Calculated properties

compound; space group; case; theory; remark; Voronoi spin population of the atom [electrons]
HfO2; Pca21; N on O's site next to N on O's site, charge -1, spin 1/2, on the O site with 3 Hf at a mean 2.10 Å and the O site with 4 Hf at a mean 2.18 Å, about C1 symmetry, nucleus: Hf with 6 O at 2.04 to 2.27 Å and 1 N at 2.17 Å, 2.17 Å from the atom with the most spin; PBEsol on HSE06 geometries; "this charge is never the stable one; the electron may be partly the host's own"; -0.004
zincblende silicon carbide; -; gold incorporated on the silicon sublattice, 3C polytype, charge +2, spin 1/2, about C3v symmetry, nucleus: Si with 4 C at 1.88 to 1.89 Å, 3.43 Å from the atom with the most spin, mean of 3 alike; r2SCAN on HSE06 geometries; -; -0.001